BaSrIrGe (No. 160) / r²SCAN+rVV10 / mean Bader basin volume (Ba) 40.4 Å³ / mean Bader basin volume (Sr) 42.5 Å³ / mean Bader basin volume (Ir) 32.1 Å³ / mean Bader basin volume (Ge) 22.9 Å³
Ba5Sr3 (No. 25) / r2SCAN meta-GGA / mean Bader basin volume (Ba) 60.2 Å³ / mean Bader basin volume (Sr) 62.4 Å³
Sr3Pt2Zn9 (Immm) / r2SCAN meta-GGA / mean Bader basin volume (Sr) 18.4 Å³ / mean Bader basin volume (Pt) 25.5 Å³ / mean Bader basin volume (Zn) 18.7 Å³
Ti9Ga2Al (P4/mmm) / r2SCAN meta-GGA / mean Bader basin volume (Ti) 14.2 Å³ / mean Bader basin volume (Ga) 23.0 Å³ / mean Bader basin volume (Al) 22.2 Å³
VCr2Co5 (No. 139) / r2SCAN meta-GGA / mean Bader basin volume (V) 9.2 Å³ / mean Bader basin volume (Cr) 11.1 Å³ / mean Bader basin volume (Co) 12.2 Å³
Mg (No. 166) / r2SCAN meta-GGA / mean Bader basin volume (Mg) 19.9 Å³
Ba12SrPd7 (R-3) / r2SCAN meta-GGA / mean Bader basin volume (Ba) 46.0 Å³ / mean Bader basin volume (Sr) 22.0 Å³ / mean Bader basin volume (Pd) 43.1 Å³
XeF2 (No. 139) / r²SCAN+rVV10 / mean Bader basin volume (Xe) 30.2 Å³ / mean Bader basin volume (F) 15.1 Å³
CaPb2SnSe4 (No. 10) / r²SCAN+rVV10 / mean Bader basin volume (Ca) 14.2 Å³ / mean Bader basin volume (Pb) 25.5 Å³ / mean Bader basin volume (Sn) 23.4 Å³ / mean Bader basin volume (Se) 33.3 Å³
Ti2Ru3Ga (No. 123) / r2SCAN meta-GGA / mean Bader basin volume (Ti) 9.0 Å³ / mean Bader basin volume (Ru) 18.4 Å³ / mean Bader basin volume (Ga) 11.6 Å³
MoMnGa (No. 107) / r2SCAN meta-GGA / mean Bader basin volume (Mo) 16.6 Å³ / mean Bader basin volume (Mn) 12.1 Å³ / mean Bader basin volume (Ga) 14.4 Å³
TiBiSb (Ima2) / r2SCAN meta-GGA / mean Bader basin volume (Ti) 12.5 Å³ / mean Bader basin volume (Bi) 28.1 Å³ / mean Bader basin volume (Sb) 28.3 Å³
Ca2Zn6Ge3 (No. 189) / r2SCAN meta-GGA / mean Bader basin volume (Ca) 14.2 Å³ / mean Bader basin volume (Zn) 16.9 Å³ / mean Bader basin volume (Ge) 25.1 Å³
Y2TiIr4P3 (P-4m2) / r2SCAN meta-GGA / mean Bader basin volume (Y) 14.1 Å³ / mean Bader basin volume (Ti) 9.8 Å³ / mean Bader basin volume (Ir) 20.3 Å³ / mean Bader basin volume (P) 15.2 Å³
NbNi7As2 (No. 139) / r2SCAN meta-GGA / mean Bader basin volume (Nb) 12.4 Å³ / mean Bader basin volume (Ni) 12.0 Å³ / mean Bader basin volume (As) 15.8 Å³
cubic Na3SbSe4 / r²SCAN+rVV10 / mean Bader basin volume (Na) 10.4 Å³ / mean Bader basin volume (Sb) 20.6 Å³ / mean Bader basin volume (Se) 38.3 Å³